formula & symmetry & case & theory & result \\
\hline
zinc-blende AlAs & F-43m & Zr on Al's site, charge +1 & HSE06 & on-site force constant of Zr (in any direction) 13.1 eV/Å² \\
beta-Ga2O3 & C2/m & Zr on Ga's site, octahedral Ga site, charge +1 & r²SCAN & on-site force constant of Zr (softest direction) 18.8 eV/Å²; on-site force constant of Zr (intermediate direction) 24.6 eV/Å²; on-site force constant of Zr (stiffest direction) 29.1 eV/Å² \\